{"compound": "wurtzite GaN with Lu on 16.7% of the cation sites", "system": "(0001) film at -3% biaxial strain, one quasi-random Ga40Lu8N48 cell", "method": "r2SCAN+rVV10", "average volume per cation [Å³]": 23.24, "unit-cell c/a ratio": 1.689, "mean u parameter": 0.3709, "average in-plane stress (positive = tensile, negative = compressive) [GPa]": -11.5}
{"compound": "RP-phase Sr5Ti4O13", "system": "(001) film at +3% biaxial strain, space group Cmc21", "method": "r2SCAN+rVV10", "remark": "not checked against measurements", "calculated VBM–CBM gap [eV]": 2.63}
{"compound": "hydroxylated monoclinic HfO2(001), with 7.6 bridging OH per nm², after replacing 0.9 OH per nm² by F", "system": "1.05 nm² cell", "method": "r2SCAN+rVV10", "vacuum level shift relative to the unmodified surface, referenced to the electrostatic potential deep in the slab [eV]": 0.16}
{"compound": "the gas-phase dissociative electron attachment e⁻ + ZrCl3(OSiH3) → ZrCl2(OSiH3)⁻ + Cl", "method": "ωB97M-V//ωB97X-D3(BJ)", "remark": "not checked against measurements", "thermodynamic threshold (T = 0 K) [eV]": 3.78}
{"compound": "amorphous Al2O3 with 7.2 F per nm²", "system": "(dimethylamino)trimethylsilane adsorbed, 1.11 nm² cell", "method": "ωB97M-V//r2SCAN+rVV10", "remark": "not checked against measurements; one patch of a glass that a learned potential made; the slab has a lower form", "molecular adsorption energy, E(surface + molecule) − E(surface) − E(molecule) [eV]": -2.00}
{"compound": "gas-phase reaction PF3 + NH3 → PF2(NH2) + HF", "method": "transition-state theory on ωB97M(2)//PBE0-D3(BJ)", "remark": "not checked against measurements; the barrier from the reactants' complex may be much higher", "log10 of the rate per molecule in s⁻¹ at a co-reactant partial pressure of 100 Pa and 200 °C": -10.1, "log10 of the rate per molecule in s⁻¹ at a co-reactant partial pressure of 100 Pa and 300 °C": -7.8, "log10 of the rate per molecule in s⁻¹ at a co-reactant partial pressure of 100 Pa and 400 °C": -6.2}
{"compound": "hydroxylated (101) face of α-cristobalite (SiO2) bearing 4.9 Q³ silanols per nm²", "system": "etch step (*O)3Si(OH) + HCOOH(g) → (*O)2Si(OCHO)(OH) + *OH (HCOOH breaking the Si-O back bond), computational cell spanning 1.63 nm² in the surface plane", "method": "transition-state theory on r2SCAN+rVV10", "remark": "this method missed its lab check on barriers", "log10 of the elementary-step rate per free surface site in s⁻¹ from the gas at p = 1 Torr and T = 250 °C": -7.5, "log10 of the elementary-step rate per free surface site in s⁻¹ from the gas at p = 1 Torr and T = 600 °C": -4.3, "log10 of the elementary-step rate constant in s⁻¹ from the adsorbed state at T = 25 °C": -14.8, "log10 of the elementary-step rate constant in s⁻¹ from the adsorbed state at T = 250 °C": -3.3, "log10 of the elementary-step rate constant in s⁻¹ from the adsorbed state at T = 600 °C": 2.8}
{"compound": "AlCl3 → AlCl2 + Cl (gas phase)", "method": "PBE0-D3(BJ)//ωB97X-D3(BJ)", "remark": "not checked against measurements", "bond cleavage energy at 0 K [eV]": 4.81}
{"compound": "amorphous indium gallium zinc oxide with an atomic ratio of In:Ga:Zn = 4:1:1", "system": "O atom (of those within 4 Å) whose 1s level changes most at an O vacancy (charge +2)", "method": "DFT-r2SCAN", "remark": "such values missed their lab check; a learned potential made the glass; some sites include a lasting rearrangement of the glass", "size of the quadrupole coupling C_Q of ¹⁷O (mean over the 3 sites where it's bonded to 3 In) [MHz]": 5.76}
{"compound": "cubic BAs", "system": "silicon replacing boron (Si_B), q = +1, n_def = 1 × 10²⁰ cm⁻³, no scattering by free carriers", "method": "HSE06 (partly with r2SCAN force constants) + T-matrix and Boltzmann transport", "remark": "the same calculation in r2SCAN missed its lab check on dopants that give free carriers", "avg. phonon-defect relaxation rate 1/τ_def (f = 1.5 THz) [ns⁻¹]": 0.051, "avg. phonon-defect relaxation rate 1/τ_def (f = 2 THz) [ns⁻¹]": 0.18, "avg. phonon-defect relaxation rate 1/τ_def (f = 3 THz) [ns⁻¹]": 1.4, "avg. phonon-defect relaxation rate 1/τ_def (f = 4 THz) [ns⁻¹]": 20, "avg. phonon-defect relaxation rate 1/τ_def (f = 6 THz) [ns⁻¹]": 44, "avg. phonon-defect relaxation rate 1/τ_def (f = 8 THz) [ns⁻¹]": 13}
{"compound": "a (001) superlattice of rutile TiO2 and SnO2", "system": "1 and 1 cation planes in turn, stress-free, space group Cmm2, the ideal rutile cell's axes a ≤ b", "method": "DFT-PBEsol", "remark": "not checked against measurements; undoped rutile TiO2 comes out much too soft", "average Ti polar off-centering along a [Å]": 0.000, "average b-axis polar displacement of titanium atoms [Å]": 0.000, "mean Ti polar displacement ⟨uc⟩ [Å]": 0.140, "point-charge polarization with formal ionic charges [μC/cm²]": 13.5}
{"compound": "Ba-substituted polar orthorhombic ZrO2 with Ba on 3.12% of cation sites and 1.56% of the O sites vacant to compensate it", "system": "epitaxially strained to the (001) plane of the polar phase at +1% biaxial strain, in its own lowest-energy orientation, single Zr31BaO63 SQS", "method": "r2SCAN+rVV10", "average volume per cation [Å³]": 34.45, "average in-plane stress (positive = tensile, negative = compressive) [GPa]": 1.8}
{"compound": "B + Hg system (two neutral atoms in free space)", "system": "lowest-lying state found, measured from the free-atom dissociation limit", "method": "scalar-relativistic MP2", "remark": "not checked against measurements", "interatomic potential at 1.8 Å [eV]": 0.810, "interatomic potential at 2 Å [eV]": 0.045, "interatomic potential at 2.2 Å [eV]": -0.168}
{"compound": "amorphous Si3N4 with 4.3 NH2 and 4.3 NH per nm²", "system": "bis(ethylbenzene)molybdenum adsorbed on a full inhibitor layer of butanal (bound by butanal → C4H8O*; 0.9 per nm²), 1.16 nm² cell", "method": "r2SCAN+rVV10", "remark": "crowded by its periodic images; one patch of a glass that a learned potential made; the slab has a lower form", "minimum interatomic distance between C of the adsorbed molecule and H of the substrate surface [Å]": 2.28, "Δz of the precursor's Mo from the undisturbed layer's top heavy atom, positive above it [Å]": -1.4, "Q_Bader(adsorbate) [e]": 0.00}
{"compound": "Cu(hfac)2 adsorbed on Al-terminated θ-CuAl2(001) precovered with 0.5 hfac per nm²", "system": "1.83 nm² cell, hfac: hexafluoroacetylacetonate", "method": "optB88-vdW//rev-vdW-DF2", "remark": "the same calculation in rev-vdW-DF2 missed its lab check on clean surfaces; an adsorbed state may be short-lived; it may split as it lands", "adsorption energy E_ads (negative = bound) [eV]": -6.28, "change in adsorbate binding energy from the clean surface (positive = weakened, negative = strengthened) [eV]": 0.31}
{"compound": "gaseous COBr⁻", "system": "singlet, in loosely held pieces, anion of: bromooxocarbon", "method": "ωB97X-D3(BJ)", "C partial atomic charge (Hirshfeld) [e]": 0.03, "O partial atomic charge (Hirshfeld) [e]": -0.15, "Br partial atomic charge (Hirshfeld) [e]": -0.88}
{"compound": "H⁻ + Ir(PF3)2⁺ ion-pair channel of gas-phase IrH(PF3)2 under electron impact", "method": "ωB97M-V//ωB97X-D3(BJ)", "remark": "not checked against measurements", "thermodynamic threshold (T = 0 K) [eV]": 10.00}
{"compound": "Sc3Cu4Si4", "space_group": "Immm", "system": "r2SCAN structure, axes a < b < c", "method": "DFT-HSE06", "ρ₀λ product along a (constant mean free path approximation) [×10⁻¹⁶ Ω m²]": 21.5, "ρλ along the b axis at constant λ [×10⁻¹⁶ Ω m²]": 25.7, "c-axis ρ₀λ figure of merit in the constant-mean-free-path approximation [×10⁻¹⁶ Ω m²]": 51.9, "constant-mean-free-path ρλ (harmonic mean over the three principal axes) [×10⁻¹⁶ Ω m²]": 28.6}
{"compound": "hydroxylated wurtzite ZnO(0001) bearing 5.6 μ-OH per nm², after Cl replaced 1.8 OH per nm²", "system": "simulation cell with a 1.08 nm² cross-section parallel to the surface", "method": "r2SCAN+rVV10", "remark": "a rebuilt layer, which a real surface needn't reach; from a provisional projection; the polar slab has an unscreened field", "pre-modification mean ICOHP of the back bonds to O that survive, at surface Zn that becomes bonded to 1 added Cl [eV]": -1.82, "post-modification mean ICOHP of surviving back bonds to O at surface Zn bonded to 1 added Cl [eV]": -1.94}
{"compound": "isolated slab with 6 metal-atom layers built from bulk P42/nmc Hf0.5Zr0.5O2 in the (110) orientation", "system": "indices based on a 3.6 × 3.6 × 5.2 Å unit cell, layered Hf/Zr ordering, 2 adsorbed NH3 per face, 26 Å² surface cell", "method": "HSE06 on r2SCAN+rVV10 geometries", "remark": "not checked against measurements; it may have no barrier to the lower form; only metastable", "surface energy per unit area (mean of both faces, relative to the crystal and free NH3 at 0 K) [J/m2]": 1.03, "ΔE vs. bulk m-phase (P21/c) and free NH3 at 0 K [meV per cation]": 405.9, "ΔE_ads per NH3 vs. the bare slab (exothermic if negative) [eV]": -0.639}
{"compound": "one Sb adatom on free-standing 1L 1H-MoS2 with one substitutional Nb (Nb_Mo)", "method": "rev-vdW-DF2 on r2SCAN+rVV10 geometries", "remark": "not checked against measurements; assumes that the spin changes freely", "activation energy for penetration of the sheet from the site where it lands [eV]": 6.46}
{"compound": "reaction Ir(acac)(CO)2* + O* → Ir(acac)(CO)* + CO2* on Ir(211)", "system": "acac: acetylacetonate", "method": "optB88-vdW//rev-vdW-DF2", "remark": "the same calculation in rev-vdW-DF2 missed its lab check; only an estimate, as no saddle converged", "ΔE‡ from the separately adsorbed reactants [eV]": 1.84}
{"compound": "O adatom on a bare ZrN(100) slab", "system": "coverage of 0.73 nm⁻²", "method": "RPBE", "remark": "the same calculation in r2SCAN+rVV10 missed its lab check; the program warned about an electronic state; a bond of the surface opens", "adsorption energy (negative if bound) [eV]": -6.20, "Ead referenced to 0.5 O2 [eV]": -3.30}
{"compound": "amorphous InGaZnO4 with a low mass density of 5.53 g cm⁻³", "system": "Zn atom (bonded to 5 O; 3.77 Å from the defect) at an O vacancy (charge 0; the missing O was bonded to 1 Ga and 3 Zn; nearest metals Zn at 1.7 Å, Ga at 1.8 Å, Zn at 2.2 Å, Zn at 3.3 Å and Zn at 3.5 Å)", "method": "LAK on r2SCAN geometries", "remark": "such values missed their lab check; a learned potential made the glass", "⁶⁷Zn quadrupolar coupling constant C_Q [MHz]": -27.4}
{"compound": "amorphous oxide of Ga and Zn in the atomic ratio 1:2", "system": "O atom (bonded to 1 Ga and 3 Zn; 3.83 Å from the defect) at interstitial H (charge +1; as a hydroxyl; nearest metals Ga at 2.4 Å, Zn at 2.4 Å, Zn at 2.4 Å, Zn at 2.7 Å and Zn at 2.9 Å)", "method": "DFT-r2SCAN", "remark": "not checked against measurements; a learned potential made the glass; includes a lasting rearrangement of the glass; without the cell's charged background, about 0.2 eV higher per unit of positive charge; with the core hole its sign may differ", "O 1s XPS binding energy shift (initial-state approximation) referenced to the mean of all O sites in the defect-free film [eV]": 0.85, "initial-state oxygen 1s core-electron binding energy minus that of the same atom without the defect [eV]": 0.18}
{"compound": "tetragonal ZrO2 (P42/nmc) whose cation sites are 12.5% Y and 6.25% Si and whose O sites are 3.12% vacant for charge compensation", "system": "fully relaxed, single Zr26Y4Si2O62 SQS", "method": "r2SCAN+rVV10", "effective coordination of Y atoms": 7.3, "average bond length of Y [Å]": 2.305, "effective coordination of Zr atoms": 6.7, "average bond length of Zr [Å]": 2.152, "effective coordination of Si atoms": 4.0, "average bond length of Si [Å]": 1.647}
{"compound": "an extra Li atom in amorphous CaMgSi2O6", "system": "Fermi level at mid-gap", "method": "r2SCAN+rVV10 on r2SCAN geometries", "remark": "not checked against measurements; a learned potential made the glass", "most stable charge state [e]": 1}
{"compound": "the reaction HCl* → Cl* + H* on Si-terminated hexagonal MoSi2(10-11)", "method": "RPBE//rev-vdW-DF2", "barrier height from the adsorbed reactant to the transition state [eV]": 0.36, "transition-state energy relative to the gas-phase reactant [eV]": 0.38}
{"compound": "the gas-phase dissociative electron attachment e⁻ + ZrF2(OH)2 → ZrF(OH)2 + F⁻", "method": "CCSD(T)//ωB97X-D3(BJ)", "remark": "not checked against measurements", "thermodynamic threshold (T = 0 K) [eV]": 3.38}
{"compound": "3C-SiC", "space_group": "F-43m", "system": "Mn on C's site, charge +2, 3 unpaired electrons, Mn relaxed off the site, like an interstitial beside a vacancy, no free-carrier scattering, 1e20 defects/cm³", "method": "HSE06 (partly with r2SCAN force constants) + T-matrix and Boltzmann transport", "remark": "the same calculation in r2SCAN missed its lab check on dopants that give free carriers; leaves out scattering by the defect's spin or reorientation; from a small supercell, whose images affect the defect strongly", "average defect scattering rate of 2 THz phonons from mass contrast alone [ns⁻¹]": 0.17, "average defect scattering rate of 3 THz phonons from mass contrast alone [ns⁻¹]": 1.0, "average defect scattering rate of 4 THz phonons from mass contrast alone [ns⁻¹]": 4.4, "average defect scattering rate of 6 THz phonons from mass contrast alone [ns⁻¹]": 56, "average defect scattering rate of 8 THz phonons from mass contrast alone [ns⁻¹]": 120, "average defect scattering rate of 12 THz phonons from mass contrast alone [ns⁻¹]": 44}
{"compound": "intermediate in the aqueous cleavage of the Ge-H bond of Ge(SiH3)F2-H (a cluster model of SiGe) by HF", "system": "3 further explicit waters, etchant at 1 mol/L, associative path; at this point: adduct", "method": "B3LYP-D4/C-PCM", "internuclear distance of the scissile Ge–H bond to the leaving group [Å]": 1.530}
{"compound": "Heusler Pd2ScAl", "method": "TASK", "remark": "not checked against measurements; the lattice has imaginary phonons at 295 K in one or more functionals", "combined area of the spin-up and spin-down Fermi surfaces [Å⁻²]": 31.8, "mean Fermi velocity vF [×10⁵ m/s]": 7.63, "Fermi-level DOS per atom [states/(eV atom)]": 0.426}